Simulation summary

We ran GGA-PBEsol on In_Mo at the 1/2⟨111⟩ edge dislocation in Mo (Im-3m) (1/2⟨111⟩(110) slip system, dislocation line along ⟨112⟩, one defect every 7.7 Å along the dislocation) and found that its In nearest-neighbour distance at the dislocation core is 2.77 angstrom, its Löwdin charge on In at the dislocation core is -0.81 e, its distance of the lowest-energy site from the dislocation core centre is 1.8 angstrom and its Voronoi excess volume of its most favourable core site before segregation is 15.5 %.
We ran harmonic transition-state theory on r²SCAN+rVV10//rev-vdW-DF2 on SiH3N(C(CH3)(NCH(CH3)2))(CH(CH3)2)* → iPr-amd* + SiH3* on the Ni-terminated δ-Ni2Si(100) surface (axes b < a < c) (iPr-amd: N,N'-diisopropylacetamidinate) (remark: the same calculation in rev-vdW-DF2 missed its lab check on barriers; it probably has a faster way to split) and found that its log10 of the rate constant of the forward reaction in s⁻¹ at 200 °C is 2.5, its log10 of the rate constant of the forward reaction in s⁻¹ at 300 °C is 4.3, its log10 of the rate constant of the forward reaction in s⁻¹ at 400 °C is 5.5, its common logarithm of the rate constant of the back reaction in s⁻¹ per site, at 300 °C and unit coverages is -1.9 and its reactive sticking coefficient at 300 °C (log10) is 0.0.
When the recoil ejection of S from the surface of single-layer WS2 (kick 25° from the outward normal at a random open azimuth to the S atom, which has 3 S-W bonds to the surface and is outermost, 1.39 nm² cell at 0 K) is calculated with r²SCAN (remark: on a coarse k-mesh that may miss the band edges), the calculated E_g (slab, before recoil) is 2.55 eV.
When one impact of a neutral 15 eV He atom on bare W(100) (incident along the normal, on a line that passes 1.46 Å from W at the top and 1.59 Å from W at the top, slab at 0 K) is calculated with r²SCAN molecular dynamics (remark: one trajectory, not a mean), the d_max(He) below the top atom of the target (negative above it) is 1.97 angstrom, the shortest distance reached between the projectile and any tungsten atom is 1.21 angstrom and the energy of the most energetic W recoil in the target is 1.54 eV.
When B19 MoIr (monocrystalline, zero surface specularity, mean over crystallographic orientations) is calculated with RPBE + a Boltzmann size-effect model (remark: not checked against measurements; its bulk resistivity comes from a calculation that missed its lab check), the thin-film resistivity at 295 K and 5 nm thickness is 19.0 micro-ohm cm, the thin-film resistivity at 295 K and 10 nm thickness is 15.3 micro-ohm cm, the thin-film resistivity at 295 K and 20 nm thickness is 13.4 micro-ohm cm and the thin-film resistivity at 295 K and 50 nm thickness is 12.3 micro-ohm cm.
When the reaction MoCl5 → MoCl4* + Cl* at a full inhibitor layer of butyl(dimethylamino)dimethylsilane (bound by SiMe2(nBu)(NMe2) + H* → SiC6H15* + C2H7N; 2.7 per nm²), less one molecule per cell, on amorphous Al2O3 surface with an OH density of 7.2 nm⁻² (surface cell area 1.11 nm²) is calculated with r²SCAN+rVV10 (remark: not checked against measurements; one patch of a glass that a learned potential made; the reference layer relaxed to a lower form; the slab has a lower form), the energy change of reaction from isolated reactants to adsorbed products is -0.84 eV.
When interstitial H at the coincidence interface of tetragonal MoSi2(110) with β-Si3N4(0001) (one solute atom per 0.53 nm², with Si3N4 strained 3.1% and 2.8% to fit a 3:1 surface-cell match at 29.9° rotation) is calculated with GGA-PBEsol (remark: not checked against measurements; an idealized interface, with no sites tried inside the Si3N4), the lowest segregation energy relative to an interstitial site in bulk MoSi2 (negative = favored) is -1.51 eV.
We ran r²SCAN on substitutional S (Si site) at the (110) twin boundary of NiSi in the MnP structure (1.47 at/nm² of solute) and found that its d_min(S-Ni) is 2.22 angstrom, its d_min(S-Si) is 2.66 angstrom, its Bader charge q_B of the S impurity is -0.69 e and its change in grain boundary normal expansion with respect to the clean boundary is 0.02 angstrom.
We ran harmonic transition-state theory on rev-vdW-DF2 on the reaction SiH2Cl2* → SiH2Cl* + Cl* on Si-terminated Mo3Si(110) (remark: this method missed its lab check on barriers) and found that its log10 of the rate constant of the forward reaction in s⁻¹ at 200 °C is 9.3, its log10 of the rate constant of the forward reaction in s⁻¹ at 300 °C is 9.9, its log10 of the rate constant of the forward reaction in s⁻¹ at 400 °C is 10.3, its common logarithm of the rate constant of the back reaction in s⁻¹ per site, at 300 °C and unit coverages is 10.4 and its reactive sticking coefficient at 300 °C (log10) is 0.0.
When CaSn (Cmcm) (at the r2SCAN equilibrium geometry, lattice constants ordered c < a < b) is calculated with HSE06 + Boltzmann transport with a constant mean free path (remark: the same calculation in r2SCAN missed its lab check), the effective carrier density derived from the magnitude of the averaged Hall coefficient at 295 K is 0.829 ×10²² cm⁻³ and the Hall mobility at 295 K divided by the mean free path in nm is 2.30 cm2/V·s.
We ran HSE06 ΔSCF on a Ga atom (bonded to 4 O at 1.77 to 2.08 Å; 5.0 Å from the defect's centre; 0.1 Å into the β-Ga2O3 from the interface) at an O vacancy with added H (charge +3; 4.6 Å into the β-Ga2O3 from the interface) in a stack of amorphous Al2O3 film on a β-Ga2O3(-201) substrate (remark: atoms' shifts narrowly missed their lab check; one small model of the interface; the glass has partly ordered; includes a wider rearrangement of the stack; atoms move off their sites; the passivant doesn't stay bonded at the defect) and found that its change in the same atom's Ga 2p binding energy on introducing the defect is 1.36 eV.
When B trapped at a vacancy of Al in TiAl (P4/mmm) (B next to 8 Ti and 4 Al) is calculated with r²SCAN (remark: run without spin, though r2SCAN would give the crystal moments), the lowest of the three local vibrational mode energies of B (host atoms fixed) is 15 meV, the second-lowest of the three local vibrational mode energies of B (host atoms fixed) is 15 meV and the highest B vibrational frequency ħω in the rigid-lattice approximation is 36 meV.